Q: What does RPBE//rev-vdW-DF2 give for the reaction Ta(Cp)* + H* → Ta* + CpH* on N-terminated ε-TaN(10-11) (remark: this method puts whole depositions too far uphill)?
A: The reaction energy for separately adsorbed reactants and products is 2.41 eV.

Q: What does RPBE//rev-vdW-DF2 give for the reaction CHCCHCCHC* → CHCCHCCH* + C* on Rh(100) (remark: not checked against measurements)?
A: The reaction energy for separately adsorbed reactants and products is -0.22 eV.

Q: What does RPBE//rev-vdW-DF2 give for the reaction Co(Cp)* → Co(cyclo[CCHCHCHCH])* + H* on Co/Si-terminated CoSi2(110) (remark: this method puts whole depositions too far uphill)?
A: The reaction energy for separately adsorbed reactants and products is 0.08 eV.

Q: What does rev-vdW-DF2//r²SCAN+rVV10 give for the etch step (*Si)2SiBr2 → the surface without it + SiBr2(g) (SiBr2 leaving; once the site has reacted with 1 HBr) on H-terminated Si(111) (one H per surface Si atom) (1.15 nm² slab model) (remark: r2SCAN+rVV10 missed its lab check on desorption)?
A: The ΔEr (final state: separated products) is 2.70 eV and the desorption energy E_des of the volatile product is 0.61 eV.

Q: What does rev-vdW-DF2//r²SCAN+rVV10 give for the ligand transfer Cl* + Si(CH3)3(NMe2) → NMe2* + SiCl(CH3)3, which hands NMe2 to a top Cu atom (originally bonded to 3 Cl) on CuCl(110) facet (A = 1.60 nm² per surface cell) (remark: not checked against measurements; other bonds change too; the product has a lower form; the whole slab distorted, so it may not be the real surface)?
A: The ΔEr from isolated reactants to desorbed products is 1.09 eV and the desorption energy of the volatile product is 0.85 eV.

Q: What does ωB97M-V//r²SCAN+rVV10 give for the ligand transfer F* + Al(CH3)3 → CH3* + AlF(CH3)2, which hands CH3 to a top Y atom (originally bonded to 3 O and 3 F) on F-covered bixbyite Y2O3(111) with 3.1 F atoms per nm² (A = 1.94 nm² per surface cell) (remark: not checked against measurements)?
A: The ΔEr from isolated reactants to desorbed products is 0.86 eV, the ΔE_rxn (separated reactants → adsorbed products, before desorption) is -2.05 eV and the desorption energy of the volatile product is 2.92 eV.

Q: What does r²SCAN+rVV10//rev-vdW-DF2 give for the elementary step SiHCl3* → SiHCl2* + Cl* on the Si-precovered (7.6 per nm²) Si-terminated IrSi(011) surface, axes b < a < c (lateral cell area: 1.57 nm²) (remark: not checked against measurements; the surface itself rearranges; a pose with a barely broken bond is lower; an adsorbed state may be short-lived)?
A: The reaction energy for separately adsorbed reactants and products is -1.20 eV.

Q: What does RPBE//r²SCAN+rVV10 give for the reaction N2H4(g) → NH2* + NH2* (dissociative adsorption; NH2 goes to the Al atom and NH2 to the N atom) at two bonded surface atoms (bare Al and bare N) on clean AlN(10-10) (1.23 nm² cell) (remark: not checked against measurements; one fragment hasn't reached its own site; other bonds change too)?
A: The E(product) − E(separated reactants) is -1.76 eV.

Q: What does r²SCAN+rVV10//rev-vdW-DF2 give for the reaction HI* → H* + I* on Ir(111) precovered with 1.9 (MeCp) per nm² (lateral cell area: 1.61 nm²) (remark: not checked against measurements)?
A: The reaction energy for separately adsorbed reactants and products is -1.97 eV.

Task: estimate the rev-vdW-DF2 result for the elementary step *SiBr2I → *SiBrI + *Br over Sc/Si-terminated ScSi(010) (lattice parameters ordered c < a < b) (remark: not checked against measurements).
Answer: reaction energy for separately adsorbed reactants and products -0.99 eV

Q: What does RPBE//rev-vdW-DF2 give for CHCCHCHCHC(ads) → CHCHCHC(ads) + CHC(ads) on NiSi(010) (Ni–Si termination, axis order b < a < c) (remark: not checked against measurements; the surface itself rearranges)?
A: The reaction energy for separately adsorbed reactants and products is 0.62 eV.

Task: estimate the r²SCAN+rVV10//rev-vdW-DF2 result for the reaction CNH2* → NH2* + C* on theta-CuAl2(101) with mixed Al/Cu termination (remark: not checked against measurements; the surface itself rearranges).
Answer: reaction energy for separately adsorbed reactants and products -0.95 eV

Q: What does rev-vdW-DF2//r²SCAN+rVV10 give for the reaction H2O(g) → OH* + H* (dissociative adsorption; OH goes to the Ga atom and H to the N atom) at two top atoms that face each other across a trough (bare Ga and bare N) on GaN(10-10) surface without adsorbates (lateral cell area of 1.32 nm²) (remark: not checked against measurements)?
A: The E(product) − E(separated reactants) is -1.93 eV.

Q: What does RPBE//rev-vdW-DF2 give for the elementary step HCOOH* → HCOO* + H* on CH2CHCHCH2-covered Ru(0001) with 2.0 preadsorbed CH2CHCHCH2 per nm² (lateral cell area: 1.02 nm²) (remark: not checked against measurements)?
A: The reaction energy for separately adsorbed reactants and products is -0.88 eV.

Q: What does ωB97M-V//r²SCAN+rVV10 with a CCSD(T) cluster correction give for the reaction H(g) + Cl* → HCl(g) (abstraction by a radical) at a surface C atom on otherwise hydrogen-terminated diamond(110) (neighbouring C atom carrying H, lateral cell area 1.07 nm²) (remark: not checked against measurements)?
A: The reaction energy after desorption of the gaseous product, relative to the separated reactants is -1.32 eV, the ΔE_rxn from the separated reactants to the adsorbed products, prior to desorption is -1.54 eV and the desorption energy of the gas-phase product is 0.22 eV.

Task: estimate the r²SCAN+rVV10//rev-vdW-DF2 result for the decomposition of adsorbed Mo(HBr)(NH2)Br to adsorbed Mo(NH2)Br and HBr over the Mo/N-terminated (001) surface of β-Mo2N (remark: this method puts whole depositions too far uphill; the program warned about an electronic state).
Answer: reaction energy for separately adsorbed reactants and products -0.03 eV

Task: estimate the rev-vdW-DF2//r²SCAN+rVV10 result for the reaction Zn(C2H5)2(g) → ZnC2H5* + C2H5* (dissociative adsorption; ZnC2H5 goes to the In rest atom and C2H5 to the In adatom) at an adatom and the nearest rest atom (bare In and bare In) on clean InN(0001) with a 2×2 In-adatom reconstruction (lateral cell area of 1.30 nm²) (remark: not checked against measurements; its electronic state is in doubt).
Answer: E(product) − E(separated reactants) -1.35 eV

Q: What does RPBE//rev-vdW-DF2 give for the reaction CH3NH* → CH3* + NH* on Mo/Si-terminated tetragonal MoSi2(110) (remark: not checked against measurements)?
A: The reaction energy for separately adsorbed reactants and products is -0.37 eV.

Task: estimate the r²SCAN+rVV10 result for the reaction Ge-Se + NH3 → Ge-NH2 + H-Se of one molecule with one Ge-Se bond in vitreous GeSe (3-bond average, typical sites) (remark: this method missed its lab check on reaction energies; a learned potential made the glass; many such bonds gave no path; at some sites the attacked bond doesn't fully break).
Answer: energy of reaction from the separated gas molecule and glass, negative when energetically favored 1.26 eV

Task: estimate the RPBE//r²SCAN+rVV10 result for the reaction SiH2Cl* → SiHCl* + H* (decomposition of an adsorbed fragment; the group's H moves to a surface Ge atom that is three or more bonds from its site, and its Si atom bonds to a surface Ge atom that is two bonds from its site) at the two atoms of one dimer (Ge-SiH2Cl and Ge-Cl) on Ge(001)-(2×1), bare except at the reaction site (lateral cell area of 2.56 nm²) (remark: not checked against measurements; the reference surface relaxed to a lower form).
Answer: reaction energy to the product at the most stable site found -0.07 eV

Task: estimate the rev-vdW-DF2//r²SCAN+rVV10 result for the etch step *MoF5 + *F → MoF6(g) (the Mo is an adatom, and takes F from the terrace) on Mo(110) with 8.0 F per nm² on its terrace (1.12 nm² cell) (remark: not checked against measurements).
Answer: net reaction energy after product desorption 3.82 eV

Q: What does RPBE//rev-vdW-DF2 give for the reaction Ru(acac)2(CO)2* + H* → Ru(acac)(CO)2* + Hacac* on Al-terminated RuAl(100) (Hacac: acetylacetone (enol), acac: acetylacetonate) (remark: this method puts whole depositions too far uphill)?
A: The reaction energy for separately adsorbed reactants and products is -1.52 eV.

Q: What does rev-vdW-DF2 give for adsorbed CH3CHO → adsorbed CH3CO + adsorbed H on η2-CuAl(001) with Al/Cu termination, lattice axes labelled so that b < c < a (remark: not checked against measurements)?
A: The reaction energy for separately adsorbed reactants and products is 0.47 eV.

Task: estimate the optB88-vdW//rev-vdW-DF2 result for WO2* dissociation to WO* + O* over Si-precovered, Si-terminated tetragonal WSi2(112) (16.9 adatoms/nm²) (lateral cell area: 1.24 nm²) (remark: this method puts whole depositions too far uphill; the surface itself rearranges; an adsorbed state may be short-lived; the layer rearranges into a lower form than its reference; the layer has a lower arrangement that the search missed).
Answer: reaction energy for separately adsorbed reactants and products -1.06 eV

Task: estimate the rev-vdW-DF2 on r²SCAN+rVV10 geometries result for the reaction La-O + H2 → La-H + H-O of one molecule with one La-O bond in vitreous LaAlO3 (for one 2.4 Å bond chosen for a low-energy transition state, attacked La bonded to 7 O, leaving O bonded to 1 Al and 2 La at 102° and 125° to that bond) (remark: the same calculation in r2SCAN+rVV10 missed its lab check on reaction energies; a learned potential made the glass; other bonds change too; the search is unsure in glasses with a metal).
Answer: energy of reaction from the separated gas molecule and glass, negative when energetically favored 0.16 eV

Q: What does r²SCAN+rVV10//rev-vdW-DF2 give for the reaction CHC* → CH* + C* on Al-terminated Ni2Al3(10-11) (remark: not checked against measurements)?
A: The reaction energy for separately adsorbed reactants and products is -1.87 eV.

Q: What does RPBE//rev-vdW-DF2 give for Si3H8* → SiH3SiH2SiH2* + H* over Si-terminated Mo3Si(110) in the presence of 3.0 CO per nm² (lateral cell area: 1.35 nm²) (remark: not checked against measurements; it may split as it lands)?
A: The reaction energy for separately adsorbed reactants and products is 0.00 eV.

Task: estimate the rev-vdW-DF2//r²SCAN+rVV10 result for the etch step (*N)SiF3 + HCl(g) + NH3(g) → *NH + NH3(g) + SiClF3(g) (HCl breaking the last Si-N back bond, with NH3 as the proton's relay; once the site has reacted with 2 HF) on β-Si3N4(0001) slab capped with 6.0 NH2/nm² and 6.0 NH/nm² (1.50 nm² slab model) (remark: not checked against measurements).
Answer: relative energy of the separated products (separated reactants = 0) -0.18 eV, ΔE (separated reactants → adsorbed products) -1.44 eV and total desorption energy of the two gaseous products 1.26 eV

Q: What does rev-vdW-DF2 give for the reaction CHC(O)CHC(O)O* → CC(O)CHC(O)O* + H* on Pt(111) (remark: not checked against measurements)?
A: The reaction energy for separately adsorbed reactants and products is 0.06 eV.

Q: What does r²SCAN+rVV10 give for the reaction GaCH3* → Ga* + CH3* (decomposition of an adsorbed fragment; the group's CH3 moves to a surface Ge atom that is bonded to its site) bridging neighbouring atoms of two dimers in one row (Si and Si) on otherwise clean Si0.5Ge0.5(001)-2×1, strained to the lattice of Si (−2.0%) (2.36 nm² cell) (remark: not checked against measurements; one random arrangement of the alloy; the reference surface relaxed to a lower form)?
A: The E_rxn is -0.54 eV.

Task: estimate the HSE06-D3(BJ)//r²SCAN+rVV10 result for the etch step *OH + *OH → *O + H2O(g) (H2O forming from OH and a neighbouring OH; once the site has reacted with 2 HCl) on bare β-Ga2O3(010) (1.37 nm² cell) (remark: not checked against measurements; the initial surface may have a lower form; the surface is metastable, as it has a lower form).
Answer: ΔEr (final state: separated products) 2.44 eV and reaction energy with the products still on the surface, before desorption 1.06 eV

Task: estimate the r²SCAN+rVV10//rev-vdW-DF2 result for the reaction H2* → 2 H* on Al/Ni-terminated NiAl(110) precovered with 4.3 N(CH3)2 per nm² (0.94 nm² cell) (remark: not checked against measurements).
Answer: reaction energy for separately adsorbed reactants and products -1.06 eV